Computed values

titanium nitride, [001] axis strained uniaxially by +1.5%; PBEsol; density of states within about 0.2 eV of the Fermi level: 0.407 states/eV per atom; mean Fermi velocity: 7.261 10⁵ m/s; energy relative to the unstrained cell: 3.922 meV/atom; uniaxial stress, positive in tension: 8.673 GPa
Ag3Cu3In2 (space group Pmm2), +2% uniaxial strain along [100], other dimensions held; TPSS; density of states within about 0.2 eV of the Fermi level: 0.302 states/eV per atom
GdRu2 (space group Fd-3m); LDA; density of states within about 0.2 eV of the Fermi level: 1.026 states/eV per atom; spin polarisation near the Fermi level: 20.80 %; largest spin moment on one atom: 6.787 μB
ZrMoS₄ (space group P2/m, No. 10), P = 8 GPa; GFN1-xTB (tight binding) (remark: doubtful: it relaxed to a cell whose proportions differ from the given one's by over 8%); density of states within about 0.2 eV of the Fermi level: 0.910 states/eV per atom
AuCuSb (space group Pmm2, No. 25), -1% (001) biaxial strain; PBEsol; density of states within about 0.2 eV of the Fermi level: 0.376 states/eV per atom; energy relative to the unstrained cell: 0.715 meV/atom; mean in-plane stress, positive in tension: -0.525 GPa
ordered W₀.₅Mo₀.₅N (space group P3̄m1, No. 164), +2.4% (0001) biaxial strain, out-of-plane dimension fixed; PBE; density of states within about 0.2 eV of the Fermi level: 0.470 states/eV per atom; mean Fermi velocity: 6.821 10⁵ m/s; energy relative to the unstrained cell: 26.96 meV/atom; mean in-plane stress, positive in tension: 17.00 GPa
VFeIrGe (space group F4̄3m, No. 216); SCAN (remark: not the ground state); density of states within about 0.2 eV of the Fermi level: 0.321 states/eV per atom; mean Fermi velocity: 2.210 10⁵ m/s; spin polarisation near the Fermi level: -9.12 %; largest spin moment on one atom: 2.220 μB
TaZrN₂ (space group P3m1, No. 156); optB88-vdW; density of states within about 0.2 eV of the Fermi level: 0.734 states/eV per atom; mean Fermi velocity: 2.842 10⁵ m/s
MgIn₃ (space group P4/mmm, No. 123), input structure: Cmmm, No. 65; PBE; density of states within about 0.2 eV of the Fermi level: 0.468 states/eV per atom; shear modulus (Hill average): 10.28 GPa; Young's modulus (Hill average): 28.16 GPa; elastic constant C11: 53.27 GPa; elastic constant C12: 25.54 GPa; elastic constant C13: 28.65 GPa
GaY₂BP₄ (space group Pm, No. 6); TPSS; density of states within about 0.2 eV of the Fermi level: 0.130 states/eV per atom
WVSSe₃ (space group P3m1, No. 156); r2SCAN; density of states within about 0.2 eV of the Fermi level: 0.079 states/eV per atom; spin polarisation near the Fermi level: -50.95 %; largest spin moment on one atom: 1.070 μB
TiMoSe₂S₂ (space group P6̄m2, No. 187), -3% (0001) biaxial strain, out-of-plane dimension fixed; LDA; density of states within about 0.2 eV of the Fermi level: 0.307 states/eV per atom